First-principles data

DFT-PBEsol predicts that interstitial O at the asymmetric 35.4° grain boundary (1 -4 1)/(-11 -4 5) (Σ27) in bcc W (site ranked 12 of 88 from the most stable by a learned potential, 0.78 solute atoms per nm²) (remark: not checked against measurements) has a segregation energy from its most stable site in bulk W (negative if bound) of -2.42 eV.